First-principles data

At the MACE-MPA-0 (machine-learned potential) level, Cu$_4$ZnCoPb$_2$Se$_8$ (Amm2) shows a bulk modulus B of 48 GPa.
According to DFT-r2SCAN, PbSnCd$_{2}$P$_{4}$ (I$\bar{4}$) has a bulk modulus B of 61 GPa.
According to DFT (LDA), AgRhCa$_{2}$N (P4/mmm) has a bulk modulus B of 96 GPa.
According to PET-OMat-S (machine-learned potential), AlGa$_{2}$PAs$_{2}$ (Imm2) has a bulk modulus B of 67 GPa.
According to SevenNet-l3i5 (machine-learned potential), Pt$_{3}$Pd$_{3}$Fe$_{2}$ (Fmmm) (remark: not the ground state) has a bulk modulus B of 215 GPa.
At the PET-OMat-S (machine-learned potential) level, Zr$_{2}$Si$_{2}$TeSe (P4mm) shows a bulk modulus B of 53 GPa.
At the DFT-PBEsol level, ordered Rb$_{2}$S$_{0.5}$Te$_{0.5}$ (R$\bar{3}$m) shows a bulk modulus B of 15 GPa.
At the DFT-PBEsol level, ZnSrOTe (Cmc2$_{1}$) shows a bulk modulus B of 52 GPa.
At the MACE-MPA-0 (machine-learned potential) level, Cu$_{2}$CrV$_{6}$Ti$_{6}$ (Fmmm) shows a bulk modulus B of 121 GPa.
At the rVV10 level, ScLa$_{3}$I$_{4}$Br$_{4}$ (Cm) shows a bulk modulus B of 19 GPa.
According to PET-OMAD-S (machine-learned potential), MgCu2SiS4 (I-42m) has a bulk modulus B of 81 GPa.
According to rVV10, Sn3Br2I4 (P-3m1) has a bulk modulus B of 18 GPa.
According to DFT-PBEsol, ordered Mg$_{0.75}$Cd$_{0.25}$S (P$\bar{4}$3m) has a bulk modulus B of 59 GPa.
According to DFT-PBEsol, Au$_{3}$AgTa$_{6}$ (Amm2) (remark: doubtful: it relaxed to a cell whose proportions differ from the given one's by over 8%) has a bulk modulus B of 209 GPa.
At the PET-OMat-S (machine-learned potential) level, AgNiCo$_{3}$Nb (R3m) shows a bulk modulus B of 178 GPa.
According to DFT-PBEsol, PbGe$_{5}$Se$_{6}$ (P$\bar{6}$2m) has a bulk modulus B of 56 GPa.
At the SevenNet-l3i5 (machine-learned potential) level, Mo$_{5}$CrZrP$_{4}$ (Amm2) shows a bulk modulus B of 214 GPa.
According to MACE-MPA-0 (machine-learned potential), AuSnBi (R3) has a bulk modulus B of 44 GPa.
According to PET-MAD-S 1.6 (machine-learned potential), In$_{3}$AlSc$_{2}$N$_{6}$ (P31m) has a bulk modulus B of 149 GPa.
According to DFT-HSE06, Y4CSeS2 (P2/m) has a bulk modulus B of 97 GPa.
At the DFT-PBEsol level, ordered Cs$_{0.5}$Li$_{2.5}$Bi (P3m1) shows a bulk modulus B of 16 GPa.
At the SevenNet-0 (machine-learned potential) level, Ga$_{3}$ScY$_{4}$C$_{4}$O$_{4}$ (Pm) shows a bulk modulus B of 120 GPa.
At the DFT-HSE06 level, ordered Sc$_{0.25}$Al$_{0.75}$N (P$\bar{4}$3m) shows a bulk modulus B of 192 GPa.
At the PET-OMat-S (machine-learned potential) level, PdCo$_{4}$ (P$\bar{3}$m1) shows a bulk modulus B of 178 GPa.